* cleavage of the Ga–P bond by H3PO4 in water for the Ga(OH)2(H2O)-PH2 cluster model of GaP, 3 extra explicit H2O, [etchant] = 1 M, incoming ligand coordinates to the metal first: LC-ωPBE-D3(BJ)/SMD//B3LYP-D4 (remark: this method missed its lab check; includes the metal's uptake of water; the metal may hold too few waters) Gibbs energy of the reactant complex relative to the separated reactants (25 °C) -19.6 kJ/mol, Gibbs energy of the first transition state relative to the separated reactants (Ga-O forms, 25 °C) 6.1 kJ/mol, Gibbs energy of the first intermediate relative to the separated reactants (with the bond whole and a new group other than water on the metal, 25 °C) -40.1 kJ/mol, Gibbs energy of the second transition state relative to the separated reactants (2 H transfers, 25 °C) 18.0 kJ/mol, Gibbs energy of the second intermediate relative to the separated reactants (with the bond whole and a new group other than water on the metal, 25 °C) -24.9 kJ/mol, Gibbs energy of the product complex relative to the separated reactants (25 °C) -41.1 kJ/mol
* cubic Laves phase YIr2, after r2SCAN structural relaxation: HSE mean Fermi velocity 4.11 ×10⁵ m/s